monolayer Ga2S3 in the α-In2Se3 structure, at +1% biaxial strain, relaxed from a polar start, fourfold metal below and sixfold above
functional: PBEsol in Quantum ESPRESSO on VASP's geometries
remark: not checked against measurements
out-of-plane 2D polarization (positive upward): -12.61 pC/m

single CuInP2S6-type layer of CuInP2S6, at +2% biaxial strain, relaxed from a polar start, dipole pointing up
functional: HSE06 on r²SCAN+rVV10 geometries
remark: not checked against measurements
out-of-plane 2D polarization (positive upward): 4.480 pC/m
electrostatic potential step (vacuum above minus below): 0.505 V